Calculated properties

With MS2, we obtain for MnOsAl [P4/nmm] an electronic density of states near the Fermi level (within about 0.2 eV) of 0.754 states/eV per atom.

With LDA, we obtain for VHfS4 [P2/m] an electronic density of states near the Fermi level (within about 0.2 eV) of 0.573 states/eV per atom, a spin polarization around the Fermi energy of 82.49 % and a maximum atom-resolved spin moment of 0.974 μ_B.

Calculations on Zn2LaP2 [I4/mmm] (on the lattice of LaCu2P2) with r2SCAN yield an electronic density of states near the Fermi level (within about 0.2 eV) of 0.304 states/eV per atom, a direction-averaged ωp of 4.488 eV, a free-carrier plasma energy in the ab plane of 3.975 eV, an unscreened plasma frequency along c of 5.369 eV, a directionally averaged resistivity–mean free path product of 17.07 10⁻¹⁶ Ω m² and a resistivity–mean free path product in the basal plane of 21.58 10⁻¹⁶ Ω m².

Calculations on Al2IrRu3Ti2 [P4/mmm] with OFR2 yield an electronic density of states near the Fermi level (within about 0.2 eV) of 0.297 states/eV per atom.

With r2SCAN, we obtain for TaHfMo2P4 [Pmm2] an electronic density of states near the Fermi level (within about 0.2 eV) of 0.340 states/eV per atom.

With HSE06, we obtain for Heusler GaCo2Hf an electronic density of states near the Fermi level (within about 0.2 eV) of 0.454 states/eV per atom, a spin polarization around the Fermi energy of -45.33 % and a maximum atom-resolved spin moment of 1.749 μ_B.

Calculations on W2N [P63/mmc] with HSEsol yield an electronic density of states near the Fermi level (within about 0.2 eV) of 0.382 states/eV per atom.

Calculations on Ni2AuPtSi2 [P3m1] with LDA yield an electronic density of states near the Fermi level (within about 0.2 eV) of 0.399 states/eV per atom.

Calculations on Co2ReTi3 [P4/mmm] with PBEsol yield an electronic density of states near the Fermi level (within about 0.2 eV) of 0.726 states/eV per atom, a modulus of rigidity (Hill average) of 76.92 GPa, a VRH-averaged elastic modulus E of 205.4 GPa, an elastic constant C11 of 333.0 GPa, an elastic constant C12 of 172.2 GPa and an elastic constant C13 of 125.6 GPa.

With r2SCAN+SOC, we obtain for SnGe2C [R3m] (-2% biaxial strain in the (0001) plane) an electronic density of states near the Fermi level (within about 0.2 eV) of 0.052 states/eV per atom.

Calculations on NbZrBa2O6 [Fm-3m] (at 4 GPa) with LDA (VWN) yield an electronic density of states near the Fermi level (within about 0.2 eV) of 0.205 states/eV per atom.

With rev-vdW-DF2, we obtain for GaTi2Hf [Pmmm] an electronic density of states near the Fermi level (within about 0.2 eV) of 1.238 states/eV per atom and a mean Fermi velocity ⟨vF⟩ of 2.546 10⁵ m/s.

Calculations on TaSi [P213] with rev-vdW-DF2 yield an electronic density of states near the Fermi level (within about 0.2 eV) of 0.328 states/eV per atom.

With TM, we obtain for Mo3V4Ta [P4/mmm] an electronic density of states near the Fermi level (within about 0.2 eV) of 1.094 states/eV per atom.

With WC, we obtain for CuIrCa2N2 [Pmmm] an electronic density of states near the Fermi level (within about 0.2 eV) of 0.310 states/eV per atom.

Calculations on 3R-TaSe2 [R3m] (+1.5% shear strain between [1-100] and [11-20]) with rev-vdW-DF2 yield an electronic density of states near the Fermi level (within about 0.2 eV) of 0.816 states/eV per atom, a mean Fermi velocity ⟨vF⟩ of 2.585 10⁵ m/s, a strain energy of 0.873 meV atom⁻¹ and a shear stress τ of 0.806 GPa.